delafossite ScAgO$_2$
functional: DFT-PBEsol
volume per atom: 14 Å³/atom

AlCoFe$_2$C (#123), at 3 GPa
functional: OFR2
magnetic moment: 0.4 Bohr magnetons per atom

Ag2MnSiSe4 (I-4)
functional: PET-OMat-S (machine-learned potential)
bulk modulus B$_0$: 50 GPa

As$_2$SO$_2$ (#5), +1.5% biaxial strain in the (001) plane
functional: HSE06+D3
lattice parameter along the a axis: 10.15 Å
b: 4.531 Å
c-axis length: 5.050 Å
mass per unit volume: 3.410 g/cc
mean distance to the closest neighbouring atom: 1.890 Å
minimum distance from O to its nearest neighbors: 1.795 Å

IrMn (P4/mmm), +3.6% shear strain between [110] and [001]
functional: DFT-HSE06
remark: doubtful
strain energy per atom: 6.707 meV/atom
shearing stress (τ): 4.104 GPa

Zr$_6$C (#162)
functional: MS0
mean density of states in a window of roughly ±0.2 eV centred on E$_F$: 0.796 states/eV per atom

RuLiO$_3$ (#148)
functional: SevenNet-l3i5 (machine-learned potential)
volume per atom: 11 Å³/atom

thortveitite-type Sc2Ge2O7 (C2/m)
functional: DFT-PBEsol
formation enthalpy: -2.6 eV atom⁻¹

MgSnPbTe$_3$ (#5)
functional: DFT-HSE06
volume per atom: 31 Å³/atom

CdCu$_7$ (#225), at 20 GPa
functional: LAK
mean density of states in a window of roughly ±0.2 eV centred on E$_F$: 0.277 states/eV per atom

AlIn$_2$GaN$_4$ (#139)
functional: DFT-HSE06
remark: doubtful
computed E$_{gap}$: 0.6 eV

B$_7$NP$_6$ (#119), -1.5% biaxial strain in the (001) plane
functional: SevenNet-0 (machine-learned potential)
strain energy per atom: 3.087 meV/atom
average in-plane normal stress (+ tensile, − compressive): -3.068 GPa

ZnMn$_3$Na$_4$F$_{12}$ (#229)
functional: PBE+U
formation enthalpy: -2.8 eV atom⁻¹

Hf2SnS4Te2 (P3m1), -1.6% biaxial strain in the (0001) plane
functional: r2SCAN-L
mean density of states in a window of roughly ±0.2 eV centred on E$_F$: 0.238 states/eV per atom

BaAuZn2Si (I4mm)
functional: DFT-r2SCAN
formation enthalpy: -0.5 eV atom⁻¹

SnGa$_2$Pd$_3$Sr$_3$ (#44)
functional: r2SCAN+SOC
remark: doubtful: it includes the strain energy of another functional's geometry
energy relative to the ordered Amm2 structure: 3.250 meV/atom